Simulation summary

PBEsol gives TaVSi2Sb2 (space group P4mm) a formation energy of -0.38 eV/atom.
HSE06 predicts that ordered ZrS0.25Te1.75 (space group P3m1, No. 156) (remark: doubtful: it includes the strain energy of another functional's geometry) has a formation energy of -1.01 eV/atom.
HSE06 predicts that SrLaAg2Sn2 (space group P-3m1) has a formation energy of -0.63 eV/atom.
HSE06 gives Ta2NbN3 (space group P6_3/mmc, No. 194) a formation energy of -1.02 eV/atom.
r2SCAN gives Cd6ZnTe7 (space group R3m, No. 160) a formation energy of -0.56 eV/atom.
PET-OMAD-S+D3(BJ) (machine-learned potential) gives ordered Hf0.5Zr0.5S2 (space group P2/m, No. 10) a formation energy of -1.70 eV/atom.
r2SCAN predicts that Al4Pt2GaGe (space group P-6m2, No. 187) has a formation energy of -0.34 eV/atom.
HSE06 predicts that Hf2BSe (space group P63/mmc) (remark: doubtful: it includes the strain energy of another functional's geometry) has a formation energy of -1.18 eV/atom.
r²SCAN-L gives AgCuZnGeTe4 (space group I-4, No. 82) (remark: doubtful: it includes the strain energy of another functional's geometry) a formation energy of -0.19 eV/atom.
r2SCAN predicts that In7AlAs8 (space group R3m) has a formation energy of -0.41 eV/atom.
LDA gives Mg3Hf2Zr4In3 (space group P-1) (remark: doubtful: it includes the strain energy of another functional's geometry) a formation energy of -0.17 eV/atom.
PBEsol+D3(BJ) gives LuSbI6 (space group C2, No. 5) a formation energy of -1.51 eV/atom.
PBEsol predicts that Y3InN (space group Pm-3m, No. 221) has a formation energy of -1.14 eV/atom.
PBEsol predicts that Cu2CdSnSe2S2 (space group Fmm2, No. 42) has a formation energy of -0.39 eV/atom.
PBEsol predicts that VZrCN (space group I4_1md, No. 109) has a formation energy of -1.00 eV/atom.
r²SCAN+SOC gives Ti2Ru3IrAl2 (space group I-4m2, No. 119) a formation energy of -0.95 eV/atom.
r2SCAN gives Co2AlGe2 (space group P-3m1, No. 164) a formation energy of -0.19 eV/atom.
HSE06 predicts that VW2 (space group C2/m, No. 12) has a formation energy of -0.10 eV/atom.
WC predicts that K2NaAgF6 (space group Fm-3m) (remark: doubtful: it includes the strain energy of another functional's geometry) has a formation energy of -2.07 eV/atom.
r²SCAN+D3(BJ)-ATM predicts that Mg3Y2O6 (space group R3m) (remark: doubtful: it includes the strain energy of another functional's geometry) has a formation energy of -3.20 eV/atom.
MS2 predicts that Na4ZnAs2 (space group R-3m) (remark: doubtful: it includes the strain energy of another functional's geometry) has a formation energy of -0.42 eV/atom.
AM05 gives CaPt3Cu2 (space group P6/mmm, No. 191) a formation energy of -0.45 eV/atom.
r2SCAN gives Ag2CdZrS4 (space group I-42m, No. 121) a formation energy of -0.87 eV/atom.
r²SCAN+D3(BJ) gives SbSBr (space group P3m1, No. 156) a formation energy of -0.55 eV/atom.
PET-OMat-S (machine-learned potential) predicts that TiVMoIr (space group F-43m) has a formation energy of -0.53 eV/atom.
PET-OMAD-S (machine-learned potential) predicts that In2Al2AsN3 (space group P3m1, No. 156) has a formation energy of -0.46 eV/atom.
PBEsol gives Ti3WAu2 (space group P4/mmm, No. 123) a formation energy of -0.32 eV/atom.
PBEsol predicts that NaAlSe2 (space group I-42d, No. 122) has a formation energy of -1.01 eV/atom.
r2SCAN predicts that Ca2CuAuN (space group P4/mmm, No. 123) has a formation energy of -0.67 eV/atom.
HSE06 predicts that In3Ir2Ag (space group P4/mmm, No. 123) has a formation energy of -0.14 eV/atom.
r²SCAN+SOC predicts that CsVS3 (space group C2221) (remark: doubtful: it includes the strain energy of another functional's geometry) has a formation energy of -1.18 eV/atom.
r2SCAN gives AgAlC4P2N2 (space group Cmm2, No. 35) a formation energy of 0.57 eV/atom.